YScIr2 (P4/mmm)
functional: r2SCAN
calculated density: 11.82 g cm⁻³
energy relative to competing phases: 28 meV atom⁻¹
cohesive energy: 6.56 eV/atom
electronic density of states at the Fermi level N(EF): 0.29 per eV per atom

Cd2B5O9At·H2O (No. 1)
functional: r2SCAN
calculated density: 4.93 g cm⁻³
energy relative to competing phases: 45 meV atom⁻¹

Hf2N3Nb (No. 160)
functional: r2SCAN
calculated density: 12.06 g cm⁻³
energy relative to competing phases: 46 meV atom⁻¹
cohesive energy: 7.27 eV/atom
electronic density of states at the Fermi level N(EF): 0.06 per eV per atom

AsGaTeZn (No. 9)
functional: r²SCAN+rVV10
calculated density: 5.54 g cm⁻³
energy relative to competing phases: 60 meV atom⁻¹
cohesive energy: 3.00 eV/atom

Fe4Ru2Si3Ti3 (No. 139)
functional: r2SCAN
calculated density: 7.56 g cm⁻³
energy relative to competing phases: 27 meV atom⁻¹
cohesive energy: 5.59 eV/atom

As3Ge5KP4 (No. 26)
functional: r²SCAN+rVV10
calculated density: 3.51 g cm⁻³
cohesive energy: 3.57 eV/atom

CeKO6RbTe (No. 216)
functional: r²SCAN+rVV10
calculated density: 5.59 g cm⁻³
energy relative to competing phases: -20 meV atom⁻¹
cohesive energy: 4.86 eV/atom

GeSe4Zn2 (No. 82)
functional: r²SCAN+rVV10
calculated density: 5.26 g cm⁻³
energy relative to competing phases: 7 meV atom⁻¹
cohesive energy: 3.20 eV/atom

BaCa3Cl6O (No. 186)
functional: r²SCAN+rVV10
calculated density: 3.15 g cm⁻³
cohesive energy: 4.73 eV/atom

SbSnTe (No. 164)
functional: r²SCAN+rVV10
calculated density: 6.28 g cm⁻³
energy relative to competing phases: 13 meV atom⁻¹
cohesive energy: 3.10 eV/atom
electronic density of states at the Fermi level N(EF): 0.03 per eV per atom

cubic double perovskite Ba2O6ScTa
functional: r2SCAN
calculated density: 7.09 g cm⁻³
energy relative to competing phases: -103 meV atom⁻¹
cohesive energy: 6.81 eV/atom

MgNiSi (No. 62)
functional: r2SCAN
calculated density: 4.37 g cm⁻³
energy relative to competing phases: -34 meV atom⁻¹
cohesive energy: 4.11 eV/atom
electronic density of states at the Fermi level N(EF): 0.36 per eV per atom

3R-CNb2S2
functional: r²SCAN+rVV10
calculated density: 5.47 g cm⁻³
energy relative to competing phases: 66 meV atom⁻¹
cohesive energy: 6.50 eV/atom
electronic density of states at the Fermi level N(EF): 0.16 per eV per atom

DyPdSn (Pnma)
functional: r2SCAN
calculated density: 9.79 g cm⁻³
energy relative to competing phases: 8 meV atom⁻¹
electronic density of states at the Fermi level N(EF): 0.41 per eV per atom

L12 Ir3Pa
functional: r2SCAN
calculated density: 20.00 g cm⁻³
energy relative to competing phases: -222 meV atom⁻¹
cohesive energy: 7.83 eV/atom
electronic density of states at the Fermi level N(EF): 0.42 per eV per atom

Cl6Cs2MgMn (No. 225)
functional: r²SCAN+U
calculated density: 3.49 g cm⁻³
energy relative to competing phases: 20 meV atom⁻¹